## monoclinic hafnium oxide, Li_i, charge 0, spin 1/2, about C1 symmetry, nucleus: Hf with 7 O at 2.03 to 2.25 Å, 3.65 Å from the atom with the most spin
DD-PBE0 on HSE06 geometries results
remark: hardly checked against measurements for such a metal; this charge is never the stable one; the orbital term is left out, and may be large; the isotropic part lacks core polarization
A_iso(¹⁷⁷Hf): 9.58 MHz
¹⁷⁷Hf anisotropic hyperfine parameter b (A∥ = a + 2b): -0.34 MHz